{"compound": "4H-SiC", "space_group": "P63mc", "system": "O on C's site, 4H polytype, hexagonal (h) C site, charge +2", "method": "HSE06 (partly with r2SCAN force constants) + T-matrix", "remark": "not checked against measurements; the defect's scattering is probably a little low; a charged defect's resonance can depend on the cell's size", "minimum resonant phonon-scattering frequency, sharp or broad, from the phase shifts δ(ω) [THz]": 5.8}
{"compound": "C", "space_group": "Fd-3m", "system": "N on C's site, charge -1", "method": "HSE06 (partly with r2SCAN force constants) + T-matrix", "remark": "not checked against measurements; from a small supercell, whose images affect the defect strongly", "minimum resonant phonon-scattering frequency, sharp or broad, from the phase shifts δ(ω) [THz]": 15}
{"compound": "diamond cubic silicon", "space_group": "Fd-3m", "system": "antimony on a lattice site, net charge +1 e", "method": "PBEsol (partly with r2SCAN force constants) + T-matrix", "remark": "not checked against measurements", "minimum resonant phonon-scattering frequency, sharp or broad, from the phase shifts δ(ω) [THz]": 2.5}